an SnS-type monolayer of Si2SeTe (Si and Se above, Si and Te below), in a form with the polar displacement turned along the zigzag axis, on the polar form's lattice by GGA-PBEsol (remark: not checked against measurements; the gap closes away from the polar form, so it's sensitive to the k-mesh; the gap closes, so it's sensitive to the k-mesh) => ΔE vs. the polar structure 43.98 meV per 4-atom cell
SnS-type single-layer SnGeSeTe (top sublayer Ge + Te, bottom sublayer Sn + Se), zigzag-polarized form, at the polar phase's lattice by r²SCAN (remark: not checked against measurements) => ΔE vs. the polar structure 157.74 meV per 4-atom cell
single-layer SnS-type PbGeS$_{2}$ with upper Ge/S and lower Pb/S atoms, nonpolar reference, at the polar phase's lattice by r2SCAN+rVV10 (remark: not checked against measurements) => ΔE vs. the polar structure 281.95 meV per 4-atom cell
monolayer Sn$_{2}$STe in the SnS structure, Sn and S on top, Sn and Te at the bottom, second-lowest form kept from a search in a 2×2 cell, on the polar form's lattice, space group Cmm2 by r2SCAN+rVV10 (remark: not checked against measurements; the gap closes away from the polar form, so it's sensitive to the k-mesh; only roughly relaxed, and may have returned to the polar or another known form) => ΔE vs. the polar structure 31.00 meV per 4-atom cell
single-layer SnS-type SnSiSe$_{2}$ with upper Si/Se and lower Sn/Se atoms, nonpolar reference, at the polar phase's lattice by r2SCAN+rVV10 (remark: not checked against measurements; the gap closes away from the polar form, so it's sensitive to the k-mesh) => ΔE vs. the polar structure 711.90 meV per 4-atom cell